Task: estimate the PET-OMat-S (machine-learned potential) result for a neutral Zn-on-Te antisite defect (ZnTe) in ZnY6Te2 in P-62m, #189 (27-atom cell, chemical potentials of the pure elements).
Answer: energy of formation 2.37 eV

Task: estimate the GGA-PBEsol result for a neutral O interstitial in HfZrAu2 in P4mm (32-atom cell, from the pure elements).
Answer: energy of formation -4.85 eV

Q: What does PET-OMAD-S (machine-learned potential) give for a neutral vacant Zn site (VZn) (site 2 of 6) in Zn6SeTe5 in Pm, #6 (24-atom cell, chemical potentials of the pure elements)?
A: The energy of formation is 2.26 eV.

Q: What does r²SCAN+rVV10 give for a neutral Se vacancy in MgIn2Se4 in Fd-3m (28-atom cell, from the pure elements)?
A: The energy of formation is 2.79 eV.

Q: What does r²SCAN+D3(BJ)-ATM give for a neutral vacant Si site (VSi) in Mg2Sr2SiGe in P4mm, #99 (24-atom cell, chemical potentials of the pure elements)?
A: The energy of formation is 2.73 eV.

Q: What does PET-OMAD-S (machine-learned potential) give for a neutral vacant Pt site (VPt) (4-fold site) in Sn4Pt3RhCa2 in P-4m2, #115 (30-atom cell, chemical potentials of the pure elements)?
A: The energy of formation is 0.88 eV.

Q: What does GGA-PBEsol give for a neutral S-on-Cu antisite defect (SCu) in SnCuMgS4 in Imma, #74 (28-atom cell, chemical potentials of the pure elements)?
A: The energy of formation is 1.58 eV.

Task: estimate the PET-OMat-S (machine-learned potential) result for a neutral vacant Al site (VAl) (12-fold site) in Al5CoSc in P4/mmm, #123 (28-atom cell, chemical potentials of the pure elements).
Answer: energy of formation 1.71 eV

Q: What does r2SCAN meta-GGA give for the neutral O self-interstitial (O_i) in Pb2AlLiO6 in R3, #146 (40-atom cell, chemical potentials of the pure elements)?
A: The energy of formation is 1.80 eV.

Task: estimate the HSE06 hybrid DFT result for a neutral Ti-on-Bi antisite defect (TiBi) in BiGaPd2Ti2 in I-42d, #122 (24-atom cell, chemical potentials of the pure elements) (remark: doubtful: it includes the strain energy of another functional's geometry).
Answer: energy of formation 2.38 eV

Task: estimate the GGA-PBEsol result for a neutral Al vacancy in LaYAl2O6 in Imm2 (40-atom cell, from the pure elements).
Answer: energy of formation 12.32 eV

Task: estimate the PET-MAD-S 1.6 (machine-learned potential) result for a neutral vacant Mg site (VMg) (site 1 of 2) in La5Mg4Sr in P4/mmm, #123 (40-atom cell, chemical potentials of the pure elements).
Answer: energy of formation 1.11 eV